## O2 Sn1 (P-3m1)
r²SCAN+rVV10 results
energy separation to the next conduction band at the CBM: 4.15 eV
minimum energy spacing between the highest and second-highest valence bands near the band edge: 0.00 eV
mh* along the lightest direction: 1.51 m_e
highest hole effective mass in any crystal direction: 6.51 m_e
depth of the highest opposite-spin valence state below the valence band maximum: 0.00 eV
energy separation between the highest and second-highest valence bands at the VBM k-point: 0.99 eV

## CaFe2O4-type SrY₂O₄
r²SCAN+rVV10 results
energy separation to the next conduction band at the CBM: 0.67 eV
minimum energy spacing between the highest and second-highest valence bands near the band edge: 0.00 eV
mh* along the lightest direction: 2.52 m_e
highest hole effective mass in any crystal direction: 3.66 m_e
depth of the highest opposite-spin valence state below the valence band maximum: 0.00 eV
energy separation between the highest and second-highest valence bands at the VBM k-point: 0.09 eV

## Ga4 S1 Se3 (P6₃mc)
r²SCAN+rVV10 results
energy separation to the next conduction band at the CBM: 0.13 eV
minimum energy spacing between the highest and second-highest valence bands near the band edge: 0.31 eV
mh* along the lightest direction: 0.17 m_e
highest hole effective mass in any crystal direction: 1.86 m_e
depth of the highest opposite-spin valence state below the valence band maximum: 0.00 eV
energy separation between the highest and second-highest valence bands at the VBM k-point: 0.72 eV

## K2 Sn1 Te2 (Cmc2₁)
r²SCAN+rVV10 results
energy separation to the next conduction band at the CBM: 0.30 eV
minimum energy spacing between the highest and second-highest valence bands near the band edge: 0.00 eV
mh* along the lightest direction: 0.91 m_e
highest hole effective mass in any crystal direction: 2.38 m_e
depth of the highest opposite-spin valence state below the valence band maximum: 0.00 eV
energy separation between the highest and second-highest valence bands at the VBM k-point: 0.15 eV

## F1 O12 P3 Sr5 (P6₃/m)
r2SCAN meta-GGA results
energy separation to the next conduction band at the CBM: 1.29 eV
minimum energy spacing between the highest and second-highest valence bands near the band edge: 0.00 eV
mh* along the lightest direction: 6.62 m_e
highest hole effective mass in any crystal direction: 22.25 m_e
depth of the highest opposite-spin valence state below the valence band maximum: 0.00 eV
energy separation between the highest and second-highest valence bands at the VBM k-point: 0.04 eV

## In5 O12 Sc3 (Ia-3d)
r2SCAN meta-GGA results
energy separation to the next conduction band at the CBM: 1.59 eV
minimum energy spacing between the highest and second-highest valence bands near the band edge: 0.00 eV
mh* along the lightest direction: 3.71 m_e
highest hole effective mass in any crystal direction: 3.71 m_e
depth of the highest opposite-spin valence state below the valence band maximum: 0.00 eV
energy separation between the highest and second-highest valence bands at the VBM k-point: 0.00 eV

## SrSi2O5 (C2/c)
r2SCAN meta-GGA results
energy separation to the next conduction band at the CBM: 1.28 eV
minimum energy spacing between the highest and second-highest valence bands near the band edge: 0.00 eV
mh* along the lightest direction: 3.47 m_e
highest hole effective mass in any crystal direction: 7.81 m_e
depth of the highest opposite-spin valence state below the valence band maximum: 0.00 eV
energy separation between the highest and second-highest valence bands at the VBM k-point: 0.15 eV

## Mo1 N3 Y1 (C2/c)
r²SCAN+rVV10 results
energy separation to the next conduction band at the CBM: 0.28 eV
minimum energy spacing between the highest and second-highest valence bands near the band edge: 0.10 eV
mh* along the lightest direction: 0.61 m_e
highest hole effective mass in any crystal direction: 2.08 m_e
depth of the highest opposite-spin valence state below the valence band maximum: 0.00 eV
energy separation between the highest and second-highest valence bands at the VBM k-point: 0.25 eV

## Ba1 Cd1 F4 (Cmc2₁)
r²SCAN+rVV10 results
energy separation to the next conduction band at the CBM: 2.43 eV
minimum energy spacing between the highest and second-highest valence bands near the band edge: 0.00 eV
mh* along the lightest direction: 0.75 m_e
depth of the highest opposite-spin valence state below the valence band maximum: 0.00 eV
energy separation between the highest and second-highest valence bands at the VBM k-point: 0.03 eV

## Cd1 O6 Sb2 (P-31m)
r2SCAN meta-GGA results
energy separation to the next conduction band at the CBM: 4.15 eV
minimum energy spacing between the highest and second-highest valence bands near the band edge: 0.05 eV
mh* along the lightest direction: 1.85 m_e
highest hole effective mass in any crystal direction: 13.57 m_e
depth of the highest opposite-spin valence state below the valence band maximum: 0.00 eV
energy separation between the highest and second-highest valence bands at the VBM k-point: 0.32 eV

## Cl6 Li2 Zr1 (P-31m)
r²SCAN+rVV10 results
energy separation to the next conduction band at the CBM: 0.14 eV
minimum energy spacing between the highest and second-highest valence bands near the band edge: 0.09 eV
mh* along the lightest direction: 0.73 m_e
highest hole effective mass in any crystal direction: 5.16 m_e
depth of the highest opposite-spin valence state below the valence band maximum: 0.00 eV
energy separation between the highest and second-highest valence bands at the VBM k-point: 0.19 eV

## Hg2 Mg3 Se5 (I-4m2)
r²SCAN+rVV10 results
energy separation to the next conduction band at the CBM: 2.13 eV
minimum energy spacing between the highest and second-highest valence bands near the band edge: 0.00 eV
mh* along the lightest direction: 0.59 m_e
highest hole effective mass in any crystal direction: 20.51 m_e
depth of the highest opposite-spin valence state below the valence band maximum: 0.00 eV
energy separation between the highest and second-highest valence bands at the VBM k-point: 0.00 eV